DFT-PBEsol run on Ir2PtAl2Co (space group I4/mmm) finished: enthalpy of mixing ΔH_mix from the P4/mmm end members Ir2PtAl3 and Ir2PtCo3 = 51.44 meV/atom, ν_VRH = 0.324, polycrystalline P-wave velocity = 5.047 km s⁻¹, S-wave velocity of the polycrystalline material = 2.576 km s⁻¹, θ_D^el = 361.9 K
DFT-PBEsol run on Ir4Pt2AlCo5 (space group I4/mmm) (remark: doubtful) finished: enthalpy of mixing ΔH_mix from the P4/mmm end members Ir2PtAl3 and Ir2PtCo3 = 35.77 meV/atom, ν_VRH = 0.277, polycrystalline P-wave velocity = 5.259 km s⁻¹, S-wave velocity of the polycrystalline material = 2.919 km s⁻¹, θ_D^el = 414.9 K